r2SCAN meta-GGA predicts that Sc6IrP2 [P-62m, hexagonal] has a stiffness coefficient c11 of 149 GPa, a stiffness coefficient c12 of 80.7 GPa, a stiffness coefficient c13 of 70.1 GPa, a stiffness coefficient c33 of 138 GPa and a stiffness coefficient c44 of 65.7 GPa.
r2SCAN meta-GGA gives Ir3Si5 [P21/c, monoclinic] a stiffness coefficient c11 of 376 GPa, a stiffness coefficient c12 of 113 GPa, a stiffness coefficient c13 of 116 GPa, a stiffness coefficient c22 of 353 GPa, a stiffness coefficient c23 of 127 GPa and a stiffness coefficient c33 of 393 GPa.
r2SCAN meta-GGA predicts that PtSiSb [P21/c, monoclinic] has a stiffness coefficient c11 of 248 GPa, a stiffness coefficient c12 of 69.7 GPa, a stiffness coefficient c13 of 76.6 GPa, a stiffness coefficient c22 of 312 GPa, a stiffness coefficient c23 of 62.9 GPa and a stiffness coefficient c33 of 245 GPa.
r2SCAN meta-GGA gives Sm2Fe2O3Se2 [I4/mmm, tetragonal] a stiffness coefficient c11 of 203 GPa, a stiffness coefficient c12 of 81.1 GPa, a stiffness coefficient c13 of 57.5 GPa, a stiffness coefficient c33 of 96.4 GPa, a stiffness coefficient c44 of 37.9 GPa and a stiffness coefficient c66 of 66.5 GPa.
r2SCAN meta-GGA predicts that V2Mo13 [P-1, triclinic] has a stiffness coefficient c24 of -22.1 GPa, a stiffness coefficient c25 of -20.0 GPa, a stiffness coefficient c26 of 18.2 GPa, a stiffness coefficient c34 of 26.8 GPa, a stiffness coefficient c35 of -15.9 GPa and a stiffness coefficient c36 of -9.3 GPa.
r2SCAN+rVV10 predicts that Ba3SrZn2 [P4mm, tetragonal] has a stiffness coefficient c11 of 35.5 GPa, a stiffness coefficient c12 of 8.9 GPa, a stiffness coefficient c13 of 8.1 GPa, a stiffness coefficient c33 of 26.0 GPa, a stiffness coefficient c44 of 8.3 GPa and a stiffness coefficient c66 of 13.5 GPa.
r2SCAN meta-GGA predicts that Sc3Zr2NbN6 [C2/m, monoclinic] has a stiffness coefficient c44 of 177 GPa, a stiffness coefficient c55 of 177 GPa, a stiffness coefficient c66 of 170 GPa, a stiffness coefficient c15 of -21.7 GPa, a stiffness coefficient c25 of 21.9 GPa and a stiffness coefficient c35 of 2.0 GPa.
r2SCAN meta-GGA predicts that BaY2Pt9 [R-3m] has a stiffness coefficient c11 of 259 GPa, a stiffness coefficient c12 of 131 GPa, a stiffness coefficient c13 of 118 GPa, a stiffness coefficient c33 of 286 GPa, a stiffness coefficient c44 of 51.2 GPa and a stiffness coefficient c14 of 19.3 GPa.
r2SCAN+rVV10 gives cesium tetrachloroaurate [C2/c, monoclinic] a stiffness coefficient c46 of -1.0 GPa.
r2SCAN+rVV10 predicts that BaYAuTe3 [Cmcm, orthorhombic] has a stiffness coefficient c11 of 86.3 GPa, a stiffness coefficient c12 of 33.1 GPa, a stiffness coefficient c13 of 18.5 GPa, a stiffness coefficient c22 of 61.0 GPa, a stiffness coefficient c23 of 27.6 GPa and a stiffness coefficient c33 of 80.3 GPa.
r2SCAN meta-GGA gives Ca4Pd2Ag5 [P2/m, monoclinic] a stiffness coefficient c11 of 95.6 GPa, a stiffness coefficient c12 of 40.1 GPa, a stiffness coefficient c13 of 40.1 GPa, a stiffness coefficient c22 of 68.1 GPa, a stiffness coefficient c23 of 46.7 GPa and a stiffness coefficient c33 of 80.0 GPa.
r2SCAN+rVV10 gives PtSbSe4 [C2/m] a stiffness coefficient c11 of 37.6 GPa, a stiffness coefficient c12 of 21.1 GPa, a stiffness coefficient c13 of 27.7 GPa, a stiffness coefficient c22 of 119 GPa, a stiffness coefficient c23 of 42.9 GPa and a stiffness coefficient c33 of 77.1 GPa.
r2SCAN meta-GGA predicts that Fe3Ni8 [C2/m, monoclinic] has a stiffness coefficient c11 of 336 GPa, a stiffness coefficient c12 of 175 GPa, a stiffness coefficient c13 of 113 GPa, a stiffness coefficient c22 of 282 GPa, a stiffness coefficient c23 of 174 GPa and a stiffness coefficient c33 of 328 GPa.
r2SCAN meta-GGA predicts that Mg3Ag7In2 [I4/mmm] has a stiffness coefficient c11 of 144 GPa, a stiffness coefficient c12 of 24.9 GPa, a stiffness coefficient c13 of 76.5 GPa, a stiffness coefficient c33 of 93.7 GPa, a stiffness coefficient c44 of 52.5 GPa and a stiffness coefficient c66 of 3.1 GPa.
r2SCAN+rVV10 predicts that yellow-phase rubidium tin iodide [Pnma, orthorhombic] has a stiffness coefficient c44 of 10.1 GPa, a stiffness coefficient c55 of 7.6 GPa and a stiffness coefficient c66 of 12.7 GPa.
r2SCAN+rVV10 predicts that Zn4MnTe4Se [I-4, tetragonal] has a stiffness coefficient c11 of 76.7 GPa, a stiffness coefficient c12 of 37.6 GPa, a stiffness coefficient c13 of 43.2 GPa, a stiffness coefficient c33 of 71.9 GPa, a stiffness coefficient c44 of 29.8 GPa and a stiffness coefficient c66 of 24.4 GPa.
r2SCAN meta-GGA predicts that Sc2Fe3Ga4 [Fmmm, orthorhombic] has a stiffness coefficient c11 of 181 GPa, a stiffness coefficient c12 of 87.1 GPa, a stiffness coefficient c13 of 31.3 GPa, a stiffness coefficient c22 of 183 GPa, a stiffness coefficient c23 of 52.4 GPa and a stiffness coefficient c33 of 244 GPa.
r2SCAN meta-GGA gives Co6Al19 [C2/m, monoclinic] a stiffness coefficient c46 of -7.3 GPa.
r2SCAN meta-GGA predicts that Ni3AsSe [Pmc21] (remark: elastically unstable) has a stiffness coefficient c44 of 39.1 GPa, a stiffness coefficient c55 of -13.3 GPa and a stiffness coefficient c66 of 10.2 GPa.
r2SCAN meta-GGA predicts that ScZrFeSi2 [C2/m] has a stiffness coefficient c46 of 0.7 GPa.
r2SCAN meta-GGA predicts that Sr4Rh3Zn [Pmm2, orthorhombic] has a stiffness coefficient c44 of 24.3 GPa, a stiffness coefficient c55 of 17.9 GPa and a stiffness coefficient c66 of 17.9 GPa.
r2SCAN+rVV10 gives C10H11CrNO2 [P21/m, monoclinic] a stiffness coefficient c44 of 5.0 GPa, a stiffness coefficient c55 of 6.4 GPa, a stiffness coefficient c66 of 3.5 GPa, a stiffness coefficient c15 of 0.4 GPa, a stiffness coefficient c25 of 0.5 GPa and a stiffness coefficient c35 of 0.5 GPa.
r2SCAN meta-GGA gives Ta2CAs [P63/mmc, hexagonal] a stiffness coefficient c11 of 371 GPa, a stiffness coefficient c12 of 129 GPa, a stiffness coefficient c13 of 172 GPa, a stiffness coefficient c33 of 411 GPa and a stiffness coefficient c44 of 181 GPa.
r2SCAN meta-GGA gives HfZrFeSi2 [C2/m] a stiffness coefficient c46 of 1.2 GPa.